Simulation summary

Compound  Space group  Case  measured  Functional  Remark  Result
tetragonal PdAgRb2Cl5  I4mm  -  -  a calculation of effective masses (r²SCAN on HSE06's structure, without spin-orbit coupling)  -  larger of the electron and hole density-of-states effective masses (r2SCAN) 2.39 m_0
RePt4  I4/m  -  -  r2SCAN  -  spin polarization P of the electric current (P < 0 for minority spin) 0.0 %; smallest principal plasma frequency 3.73 eV; maximum plasma frequency over all directions 4.47 eV; resistivity–MFP product 13.3 10⁻¹⁶ Ω m²; resistivity–mean free path product along the most favorable axis 10.7 10⁻¹⁶ Ω m²; resistivity × electron MFP, worst axis 15.2 10⁻¹⁶ Ω m²
LiTc2B2  P4/mbm  -  -  PBEsol  -  E_f -0.40 eV atom⁻¹
monoclinic Y2CaC6  C2/m  -  -  r2SCAN  -  E_f -0.29 eV atom⁻¹
rhombohedral AuSb4  R-3m  -  -  r2SCAN  -  net magnetic moment μ 0.00 Bohr magnetons per atom
rhombohedral HoNaS2  R-3m  -  -  r²SCAN+rVV10  -  me* 0.52 m_0
monoclinic CuPt2Li  P2/m  -  -  r2SCAN  -  average volume per atom 13.6 Å^3/atom
tetragonal RuTh2  I4/mcm  -  -  PBEsol  -  E_f -0.30 eV atom⁻¹
ilmenite sodium antimonate  R-3  -  -  r2SCAN  -  highest hole effective mass in any crystal direction 11.87 m_0; splitting between the top two valence bands at the VBM 0.14 eV; minimum CB to CB+1 separation ΔE_min around the CBM 3.19 eV; minimum energy spacing between the highest and second-highest valence bands near the band edge 0.00 eV
tetragonal Al2HgS4  I-4  -  -  the Wannier-Mott model (on r²SCAN's masses and permittivity)  -  Wannier-Mott exciton radius 14.9 Å; Wannier–Mott exciton Rydberg energy Ry* 0.090 eV
TiMnFeCo  F-43m  -  -  r2SCAN  -  E_f -0.17 eV atom⁻¹
tetragonal NbCu2NaS4  P-42m  -  -  r²SCAN+rVV10  -  calculated energy band gap 1.89 eV
tetragonal NaBa2BO3F2  P-42_1m  -  -  r2SCAN  -  average volume per atom 15.1 Å^3/atom
triclinic CsSi4Se10H3  P1  -  -  r²SCAN+rVV10  -  ρ_calc 3.36 g cm⁻³; formation energy with respect to competing phases 12 meV atom⁻¹; cohesive energy of the solid 3.50 eV atom⁻¹
GaAl6  R-3m  -  -  r2SCAN  -  net magnetic moment μ 0.00 Bohr magnetons per atom
orthorhombic holmium scandate  Pnma  (112) surface plane  -  r2SCAN  4f levels left out  IP 6.46 eV
orthorhombic GaYH  Cmcm  -  -  r2SCAN  -  average volume per atom 15.8 Å^3/atom
Sc3TlN  Pm-3m  -  -  r2SCAN  -  ρ_calc 6.65 g cm⁻³; formation energy with respect to competing phases -111 meV atom⁻¹; cohesive energy of the solid 5.00 eV atom⁻¹; DOS at EF 0.46 per eV per atom
triclinic Na6Nb3SbO28P6  P1  -  -  r2SCAN  -  net magnetic moment μ 0.00 Bohr magnetons per atom
tetragonal PtNa2H2  I4/mmm  -  -  PBEsol  -  E_f -0.28 eV atom⁻¹
orthorhombic AuYBaTe3  Cmcm  gap: HSE06, wavelength: 589, thickness: 500  -  r²SCAN with independent particles and HSE06's gap, where absorption reaches 1 per μm  by direct transitions alone, 0.67 eV above the indirect gap  optical absorption edge taken at α = 1 μm⁻¹ 1.90 eV
LiBaF3  Pm-3m  -  band gap 9.8 eV  HSE06  -  calculated energy band gap 8.73 eV
K3InAl4Te8  Cc  -  -  r2SCAN  -  E_f -0.84 eV atom⁻¹
full-Heusler SnPd2Y  -  -  -  r2SCAN  -  E_f -0.89 eV atom⁻¹
hexagonal Al3Th3La2C  P6_3/mcm  -  -  r²SCAN+rVV10  -  E_f -0.31 eV atom⁻¹
NiAs-type cobalt monoantimonide  -  -  -  phonons alone in PBEsol, at 300 K  -  electron mean free path at 300 K 9.2 nm
hexagonal yttrium fluoroselenide  P-6m2  temperature: 300, bands: hse06, carriers: holes, doping: 19  -  derived from HSE06 and from r²SCAN's bands fitted to HSE06's (with spin-orbit coupling)  -  calculated Eg (with SOC) 2.16 eV
Cs3AgO  R-3  -  -  r2SCAN  -  net magnetic moment μ 0.00 Bohr magnetons per atom
orthorhombic TiZnCs2Se4  C222  -  -  r²SCAN+rVV10  -  E_f -1.27 eV atom⁻¹
orthorhombic BiK2H  Cmcm  -  -  r2SCAN  -  calculated direct band gap 1.16 eV
monoclinic BiSbSe2I2  P2_1/m  -  -  HSE06  -  calculated energy band gap 1.93 eV
rhombohedral Mg3POBr  R3m  -  -  r2SCAN  -  E_f -1.51 eV atom⁻¹